First-principles data

Compound	Symmetry	Method	Result
C8H24Cl2CuN4O8	P-1, no. 2	HSE06 hybrid DFT	max abs(m) in Cu atomic spheres 0.67 μB
Nb2O2F3	C2/c, no. 15	HSE06 hybrid DFT	max abs(m) in Nb atomic spheres 0.21 μB
RhCu5Au4	P4/mmm	HSE06 hybrid DFT	max abs(m) in Rh atomic spheres 0.87 μB
AuMnTl2Br6	P1, no. 1	HSE06 hybrid DFT	max abs(m) in Mn atomic spheres 4.01 μB